DFT results

1. rhombohedral BaZn2Se2O6Cl2 (R-3m): r²SCAN shifted to the HSE06 gap n_∞ 1.84, high-frequency dielectric constant 3.39, n at 589 nm 1.87, Δn (long-wavelength limit) 0.049, birefringence Δn at 589 nm 0.054, ν_d 41
2. triclinic silver dichromate (P-1): r²SCAN shifted to the HSE06 gap n_∞ 2.50, high-frequency dielectric constant 6.26, n at 589 nm 2.84, Δn (long-wavelength limit) 0.328, birefringence Δn at 589 nm 0.582, photon energy hν at the 1 per micron onset of direct absorption 2.49 eV
3. orthorhombic La2Te2S (Ibam): r²SCAN+rVV10 shifted to the HSE06 gap n_∞ 2.77, high-frequency dielectric constant 7.66, n at 589 nm 3.21, Δn (long-wavelength limit) 0.125, birefringence Δn at 589 nm 0.402, photon energy hν at the 1 per micron onset of direct absorption 1.99 eV
4. orthorhombic KRb2Cl3 (Immm): r²SCAN+rVV10 shifted to the HSE06 gap n_∞ 1.54, high-frequency dielectric constant 2.38, n at 589 nm 1.56, Δn (long-wavelength limit) 0.000, birefringence Δn at 589 nm 0.000, ν_d 51